Computed values

reaction RuCp2* → Ru(Cp)* + (Cp)* on Ru(10-11) by rev-vdW-DF2 (remark: the saddle is mainly another motion than the bond's breaking) → Ru-C separation at the saddle point for the dissociating bond 2.27 angstrom, magnitude of the imaginary frequency at the transition state in the rigid-slab approximation 35 cm⁻¹, net QTAIM charge on the adsorbate in the transition state -0.12 e, ΔE_ZPE‡ for the forward reaction -0.07 eV